Computed values

Ir₅TaW₄ (space group #123), (110)-oriented surface, 3.9 Å film by GGA-PBEsol -> surface energy 3.47 J m-2
Ca4BiTe2Br (space group I4/mmm), (100) surface, 6.3 Å film by PET-OMAD-S (machine-learned potential) -> surface energy 0.29 J m-2